Computed values

TaHf2W3 in #123 by PET-OMat-S (machine-learned potential) → elastic stiffness c44 47.92 GPa, Hill-averaged Poisson ratio 0.391, polycrystalline longitudinal elastic wave velocity v_l 3.769 km/s, aggregate shear-wave velocity V_S 1.595 km/s, Debye temperature derived from elastic moduli 204.5 K
CuWSe4 in #13 by r2SCAN meta-GGA → V/N 21.3 Å^3/atom
InGa5NPSb4 in #25 by MACE-MPA-0 (machine-learned potential) (remark: without LO-TO splitting) → top zone-centre optical mode 472 cm-1
CaSc2TiO6 in #148 by SevenNet-0 (machine-learned potential) → V/N 13.4 Å^3/atom
Na2Ga2O2SSe in #6 by GW (G0W0@PBE) → calculated direct band gap 4.079 eV
Ca6SnO8 in #225, under 3 GPa by PET-OMat-S+D3(BJ) (machine-learned potential) → Tr(κ_L)/3 at 300 K 10.11 W/m·K, isotopically pure lattice thermal conductivity κ_pure at 300 K, averaged over x, y and z 10.28 W/m·K
Pt2GeO6 in #12 by M06 → calculated energy gap 4.43 eV
CdY4Se7 in #8 by DFT (PBEsol) → directionally averaged hole effective mass (harmonic mean) 0.520 mₑ, arithmetic mean of the Voigt and Reuss shear moduli 29.80 GPa, Young's modulus E in the Hill approximation 77.96 GPa, Hill-averaged Poisson ratio 0.308, polycrystalline longitudinal elastic wave velocity v_l 4.338 km/s
AgAl2O3Br in #8 by DFT (PBEsol) → V/N 14.9 Å^3/atom
LuSbO4 in #65, in the ScSbO4 lattice by HSE06 hybrid DFT → calculated direct band gap 3.741 eV
MoSbBi in #139 by r²SCAN+D3(BJ) → lowest q = 0 optical phonon frequency ν_opt (minus sign if imaginary) 13.11 cm-1
Zr2Ga in #140 by DFT-LDA → density of states N(E) averaged over approximately E_F ± 0.2 eV 1.040 states/eV per atom
Pb3Ge5 in #38, (010) plane strained biaxially by +2.25%, remaining dimensions unchanged by PET-OMat-S (machine-learned potential) (remark: doubtful: it relaxed to a cell whose proportions differ from the given one's by over 8%) → strain-induced change in total energy 7.704 meV atom⁻¹, mean biaxial stress (tension positive) 1.660 GPa
ScCoSi in #129 by MS0 → E_f -0.74 eV/atom
HfPt2Se5Te in #156, -2.4% (0001) biaxial strain by rVV10 → density of states N(E) averaged over approximately E_F ± 0.2 eV 0.134 states/eV per atom, strain-induced change in total energy 11.62 meV atom⁻¹, mean biaxial stress (tension positive) -3.199 GPa
Mg4SnS3Se2 in #44 by r2SCAN meta-GGA → aggregate shear-wave velocity V_S 3.261 km/s, Debye temperature derived from elastic moduli 394.9 K
filled beta-cristobalite-type CsTaN2 in Fd-3m by DFT-LDA → electron effective mass m* 0.36 mₑ
Bi2OSe2 in #36 by mBEEF → V/N 25.6 Å^3/atom
CaSc2ZrO6 in #148 by MS1 → E_f -3.52 eV/atom
V6Nb in #148 by DFT (PBEsol) (remark: without LO-TO splitting) → top zone-centre optical mode 255 cm-1
Ca3Mg3Ga2 in #189 by N12-SX → density of states N(E) averaged over approximately E_F ± 0.2 eV 0.384 states/eV per atom
TaNbPt2Pd8 in C2/m by HISS → density of states N(E) averaged over approximately E_F ± 0.4 eV 0.380 states/eV per atom
IrNiSi2 in #31 by SCAN (remark: doubtful: it includes the strain energy of another functional's geometry) → E_f -0.68 eV/atom
BNbO4 in F-43m, -1% biaxial strain in the (001) plane by r²SCAN+D3(BJ) → lowest q = 0 optical phonon frequency ν_opt (minus sign if imaginary) -74.69 cm-1, relative permittivity ε_r (electronic contribution, averaged over directions) 2.696, static refractive index n(0) averaged over directions 1.642, Δn (n_e − n_o) 0.017